DFT results

IGZO (P2/m), native O interstitial (O_i), Ga and Zn ordered in rows, charge +1, spin 1/2, about Cs symmetry
functional: HSE06
remark: the state is in doubt
combined contribution of all gallium atoms to the net spin magnetisation: 0.00 electrons
combined contribution of all indium atoms to the net spin magnetisation: 0.01 electrons
combined contribution of all oxygen atoms to the net spin magnetisation: 0.99 electrons
combined contribution of all zinc atoms to the net spin magnetisation: 0.00 electrons